First-principles data

We ran r2SCAN on r2SCAN+rVV10 geometries on one Cl2 molecule in organosilicate glass (SiCOH) with 25% of its bridges as Si-CH2-Si (Si32C16O48H32 model) (in the ring of 8 Si, 1 C and 7 O atoms forming one cell's bottleneck, centered 1.9 Å from the closest atom of the undeformed glass, with a closest contact of 2.37 Å between Cl and H) (remark: not checked against measurements; the glass is a bond-switching model; for the intact gas, which may also react with the glass; one of the path's saddles is unconfirmed, so the barrier may be too low) and found that its permeation barrier (highest point on the lowest-barrier path through the glass, relative to the free gas) is 4.34 eV and its bottleneck energy of the easiest diffusion path through the glass, relative to the most stable site is 4.45 eV.
When one Ne atom in amorphous AlN (at one cell's bottleneck, in a ring of 4 Al and 4 N atoms, centred 1.68 Å from the nearest atom of the undisturbed glass, closest contact Ne to Al 2.04 Å) is calculated with PBE0-D3(BJ) on r2SCAN+rVV10 geometries (remark: not checked against measurements; a learned potential made the glass; bonds of the glass change), the permeation barrier (highest point on the lowest-barrier path through the glass, relative to the free gas) is 3.93 eV and the bottleneck energy of the easiest diffusion path through the glass, relative to the most stable site is 2.66 eV.
When one Xe atom in amorphous carbon-doped silicon oxide (SiCOH) with a methyl/Si molar ratio of unity (represented by Si22C22O33H66) (at the migration bottleneck of one glass model, centred 1.53 Å from the nearest atom before gas insertion, tightest contact 2.87 Å from guest Xe to host H) is calculated with r2SCAN+rVV10 (remark: not checked against measurements; the glass is a bond-switching model; what the saddle joins is unconfirmed; one of the path's saddles is unconfirmed, so the barrier may be too low; a lower path may be missing; the top is approximate, as no saddle converged), the permeation barrier (highest point on the lowest-barrier path through the glass, relative to the free gas) is 0.39 eV, the bottleneck energy of the easiest diffusion path through the glass, relative to the most stable site is 0.58 eV and the zero-point vibrational energy correction to the permeation barrier height is 0.01 eV.
When one Ar atom in GeS2 with an amorphous structure (at one cell's limiting aperture, a ring window of 9 Ge and 9 S atoms, centered 2.43 Å from the closest atom of the undeformed glass, nearest contact Ar–S 3.12 Å) is calculated with rev-vdW-DF2 on r2SCAN+rVV10 geometries (remark: not checked against measurements; a learned potential made the glass; the top is approximate, as no saddle converged), the permeation barrier (highest point on the lowest-barrier path through the glass, relative to the free gas) is 0.32 eV and the bottleneck energy of the easiest diffusion path through the glass, relative to the most stable site is 0.57 eV.